Computed values

* VSrTeO6 (P312), (10-10) facet: r²SCAN (remark: may be polar) surface energy σ 0.51 J m-2
* Cs2GeCl4 (Pnma), (2 1 0) facet: r2SCAN+rVV10 surface energy σ 0.22 J m-2
* Na2Ba3Sr3Ca2B6N12 (P-1), (10-1) surface: r²SCAN surface energy σ 1.03 J m-2
* scandium hafnium tantalum nitride Sc5HfTaN8 (Immm), (0 1 3) facet: r²SCAN surface energy σ 2.10 J m-2